Simulation summary

crystal & system & theory & d(Rh–P) at the transition state for the bond being cleaved [Å] & rigid-slab imaginary frequency at the first-order saddle point, given as a positive number [cm-1] & net QTAIM charge on the adsorbate in the transition state [e] & zero-point energy correction to the forward activation energy [eV] \\
\hline
reaction Rh(PF3)* → Rh* + PF3* on Al/Rh-terminated RhAl(110) precovered with 11.9 Al per nm² & slab area 1.01 × 10⁻¹⁴ cm² per cell & rev-vdW-DF2 & 3.00 & 79 & -1.98 & -0.04 \\